Computed values

## Ru$_{24}$Mo$_{36}$N$_{40}$ as a non-crystalline solid, melt-quenched
PBEsol results
remark: a learned potential made the glass
typical Ru–Ru nearest-neighbor distance: 2.61 Å
Ru-to-closest-Mo separation (typ.): 2.61 Å
Ru-to-closest-N separation (typ.): 2.01 Å
typical Mo–Mo nearest-neighbor distance: 2.75 Å
Mo-to-closest-N separation (typ.): 1.99 Å
typical N–N nearest-neighbor distance: 2.66 Å